Calculated properties

gaseous SiH2=NH⁻ (doublet, anion of: silanimine) was studied in ωB97X-D3(BJ), where its Hirshfeld charge on the SiH2 group equals -0.43 e, its Hirshfeld charge on the NH group equals -0.57 e, its Hirshfeld spin population on the SiH2 group equals 0.70 and its Hirshfeld spin population on the NH group equals 0.30.